{"formula": "La3Ni4Al4", "sg": "I-43m", "xc": "r2SCAN", "colour CIELAB (L*)": 78, "colour CIELAB (a*)": 0.00, "colour CIELAB (b*)": 2, "colour CIELAB (C*)": 3}
{"formula": "NaYbFeO3", "sg": "C2/m", "xc": "r2SCAN+U", "formation energy [eV per atom]": -2.4}
{"formula": "InCr(BO3)2", "sg": "R-3", "xc": "r2SCAN+U", "quadrupole coupling size (Cr) [MHz]": 3.30, "highest NQR line (Cr) [MHz]": 1.65, "field gradient Vzz (B) [×10²¹ V/m²]": 2.79, "field gradient's asymmetry (B)": 0.00, "quadrupole coupling size (B) [MHz]": 2.74, "highest NQR line (B) [MHz]": 1.37}
{"formula": "Ni3SnSb5", "sg": "P2/m", "case": "121Sb Mössbauer spectrum", "xc": "r2SCAN", "mean isomer shift against InSb [mm/s]": -0.76}
{"formula": "Rb2AcPuO6", "sg": "Fm-3m", "xc": "r2SCAN+U", "magnetic moment [μB per atom]": 0.0}
{"formula": "La2FeAl4Ge2", "sg": "I4/mmm", "xc": "r2SCAN", "magnetisation [T]": 0.034, "spin polarisation at Fermi level [%]": 3}
{"formula": "CoCuSn6", "sg": "R-3", "xc": "r2SCAN", "formation energy [eV per atom]": 0.2}
{"formula": "Ti3FeAs2", "sg": "P-4m2", "xc": "r2SCAN", "mean spins with what they induce (Fe) [μB]": 1.51}
{"formula": "MnFeAl2", "sg": "Cmmm", "xc": "r2SCAN", "log moment slope with log volume": 0.92, "hydrostatic bulk modulus [GPa]": 119}
{"formula": "LaNiRhIn", "sg": "Pmma", "xc": "r2SCAN", "interband ε2 (3 eV)": 13, "interband ε2 (5 eV)": 6.9}
{"formula": "Pd3CuSb8", "sg": "R-3", "xc": "r2SCAN", "permittivity at 633 nm (ε1)": -1.7, "permittivity at 633 nm (ε2)": 34}
{"formula": "ScHfIr", "sg": "Pnma", "xc": "r2SCAN", "permittivity at 633 nm (ε1)": 6.3, "permittivity at 633 nm (ε2)": 17}
{"formula": "Sc2PdGe2", "sg": "P4/mbm", "xc": "r2SCAN", "mean Bader basin volume (Sc) [Å³]": 11.7, "mean Bader basin volume (Pd) [Å³]": 23.1, "mean Bader basin volume (Ge) [Å³]": 21.4}
{"formula": "MnAuTe4", "sg": "C2/m", "xc": "HSE06", "calculated band gap [eV]": 0.0}
{"formula": "Mg8Ni", "sg": "I4/mmm", "xc": "r2SCAN", "nearest neighbours (Mg–Ni) [Å]": 2.75, "nearest neighbours (Mg–Mg) [Å]": 2.98}
{"formula": "ZrGeTe3Se", "sg": "Cmc21", "xc": "r2SCAN + SOC", "valence spin splitting [meV]": 29, "valence spin splitting coefficient α [eV Å]": 0.48, "conduction spin splitting [meV]": 0.00}